At the r2SCAN meta-GGA level, a random solid solution of Al₀.₂₅In₀.₇₅N (P6₃mc) shows a volume of 14 Å³ per atom.